First-principles data

| Compound | Space group | Theory | Formation enthalpy [eV per atom] |
|---|---|---|---|
| CdZn4S2Se3 | Imm2 | HSE06 | -0.87 |
| rhombohedral Ba₂N | #166 | RPA@r²SCAN | -0.51 |